Computed values

At the PET-OMat-S (machine-learned potential) level, the MoNbSi(10-10) surface in P-62m (film thickness 17.9 Å) shows a surface energy of 2.49 J/m2.
According to SevenNet-0 (machine-learned potential), Mn2Fe3VGe2N2 in Fmm2 has a volume of 11.1 Å³/atom.
According to SevenNet-l3i5 (machine-learned potential), Sn2BaRb2Se4 in C2/m (remark: without LO-TO splitting) has a highest zone-center phonon of 173 cm-1.
At the HSE06 level, Ga3PdCa3Ge2 in P31m shows a density of states within about 0.4 eV of the Fermi level of 0.286 states/eV per atom.
At the AM05 level, a substitutional tungsten impurity at the silver site in orthorhombic AgCNS in Pnnm (1/8 substitution) (remark: doubtful) shows a net spin moment of the cell of 0.998 μB and a largest spin moment on one atom of 0.464 μB.
According to HSE06, In7Ag4Au in Amm2 has a density of states within about 0.4 eV of the Fermi level of 0.325 states/eV per atom.
According to SG4, AlPd5Nb in P4/mmm has a density of states within about 0.4 eV of the Fermi level of 0.503 states/eV per atom.
According to HSE06, guanajuatite (bismuth(III) selenide) has a formation energy of -0.38 eV/atom. Measurements on Bi2Se3 (R-3m) find a formation enthalpy of -140.2 kJ/mol (298 K).
At the r2SCAN+rVV10 level, the AuPt2Fe(11-20) surface in R-3m (film thickness 6.9 Å) shows a computed band gap of 0.00 eV.
At the LDA level, the Al2Os(0 0 1) surface in I4/mmm (film thickness 12.4 Å) (remark: doubtful: it includes the strain energy of another functional's geometry) shows a surface energy of 2.20 J/m2.
According to AM05, Lu2La2Te2SeS in P2/m (remark: doubtful: it includes the strain energy of another functional's geometry) has a formation energy of -1.57 eV/atom.
At the PET-OMat-S (machine-learned potential) level, the Co5TaTi6(0 0 1) surface in Immm (film thickness 18.9 Å) shows a surface energy of 1.82 J/m2.
At the SevenNet-l3i5 (machine-learned potential) level, Al2CoRh in Fm-3m shows a formation energy of -0.85 eV/atom.
At the PBEsol level, a neutral Ca vacancy in Ca2YAu3 in Cmmm (24-atom cell) shows a density of states within about 0.4 eV of the Fermi level of 0.652 states/eV per atom.
According to PET-MAD-S 1.6 (machine-learned potential), a substitutional phosphorus impurity at the selenium site (site 2 of 2) in NbSe2 (niobium diselenide) in P6_3/mmc (1/32 substitution) (remark: doubtful: it includes the strain energy of another functional's geometry) has a substitution energy of 1.13 eV.
According to PBEsol, the (001) surface of LiUN2 in I41/amd (16.5 Å film) has a work function of 1.81 eV.